HfO₂(1̄11) (monoclinic, hydroxylated, 2.3 terminal OH nm⁻² + 2.3 bridging OH nm⁻²), I atom (bonded to Hf of the surface; accepting 2 H bonds from O) of reacted SiI4 (split into I3Si (on Hf and O) and I (on Hf)), areal coverage of 0.76 per square nanometer; HSE06 ΔSCF on r2SCAN+rVV10 geometries (remark: not checked against measurements; other products may be lower); core-level I 3d5/2 binding-energy shift (relative to I bonded to Si in gaseous SiI4) -2.91 eV